We ran r2SCAN on a learned potential's paths on interstitial sodium (Na(i)) diffusion in Na2MgAlF7 weberite (ion charge: 1, path: the easiest that leads in all three directions) and found that its 3D migration barrier is 0.74 eV.
When zinc vacancy (v(Zn)) diffusion in α-zinc pyrovanadate (ion charge: 2, path: the easiest that leads in all three directions) is calculated with r2SCAN on a learned potential's paths, the 3D migration barrier is 1.06 eV.
We ran r2SCAN on a learned potential's paths on lanthanum vacancy (V(La)) diffusion in triclinic La2W2O9 (ion charge: 3, path: the easiest that leads in all three directions) and found that its 3D migration barrier is 3.21 eV.
We ran r2SCAN on a learned potential's paths on aluminum vacancy (V(Al)) diffusion in alumotantite (aluminum tantalate) (ion charge: 3, path: the easiest that leads in all three directions) and found that its 3D migration barrier is 5.12 eV.
We ran r2SCAN on a learned potential's paths on gallium vacancy (V(Ga)) diffusion in Ga7BN8 (Cm) (ion charge: 3, path: the easiest that leads in all three directions) and found that its 3D migration barrier is 2.34 eV.
When As migration by the interstitial mechanism in NbAs (I41md) (path: the easiest that leads in all three directions) is calculated with r2SCAN on a learned potential's paths, the 3D migration barrier is 0.59 eV.
We ran r2SCAN on a learned potential's paths on B migration by the interstitial mechanism in Mo2NiB2 (Immm) (path: the easiest that leads in all three directions) and found that its 3D migration barrier is 1.66 eV.
When interstitial nickel (Ni(i)) diffusion in Ni7ZnAs2 (I4/mmm) (path: the easiest that leads in all three directions) is calculated with r2SCAN on a learned potential's paths, the 3D migration barrier is 3.63 eV.